Crystal & Case & Functional & Remark & Result \\
\hline
a shorted capacitor of wurtzite GaN (0001) between Nb-ended NbN(111) electrodes & 8 cation planes thick, rock-salt NbN strained to fit the film, single domain, at the interface that the polarization points toward & r2SCAN+rVV10 & not checked against measurements; an interface reacted; the film reconstructed here & areal density of contacts from the film's N to the electrode's Nb 34.2 per nm²; shortest length of contacts from the film's N to the electrode's Nb 2.14 Å; mean length of contacts from the film's N to the electrode's Nb 2.15 Å \\
a shorted capacitor of wurtzite Al0.67Sc0.33N (0001) between Nb-ended NbN(111) electrodes & 8 cation planes thick, ordered alloy with zigzag chains of the rarer cation, rock-salt NbN strained to fit the film, abrupt single-domain model, at the interface that the polarization points toward & r2SCAN+rVV10 & not checked against measurements; the electrode is strained by up to 5.0% & areal density of contacts from the film's N to the electrode's Nb 7.2 per nm²; shortest length of contacts from the film's N to the electrode's Nb 2.48 Å; mean length of contacts from the film's N to the electrode's Nb 2.54 Å; areal density of contacts from the film's Al to the electrode's Nb 21.7 per nm²; shortest length of contacts from the film's Al to the electrode's Nb 2.79 Å; mean length of contacts from the film's Al to the electrode's Nb 2.88 Å \\
a shorted capacitor of wurtzite Al0.75Y0.25N (0001) between N-ended NbN(111) electrodes & 8 cation planes thick, ordered alloy with zigzag chains of the rarer cation, rock-salt NbN strained to fit the film, abrupt single-domain model, at the interface that the polarization points away from & r2SCAN+rVV10 & not checked against measurements; the electrode is strained by up to 7.4%; an electrode reconstructed; the film reconstructed here & areal density of contacts from the film's N to the electrode's Nb 10.7 per nm²; shortest length of contacts from the film's N to the electrode's Nb 2.04 Å; mean length of contacts from the film's N to the electrode's Nb 2.15 Å; areal density of contacts from the film's Y to the electrode's N 2.7 per nm²; shortest length of contacts from the film's Y to the electrode's N 2.26 Å; mean length of contacts from the film's Y to the electrode's N 2.26 Å \\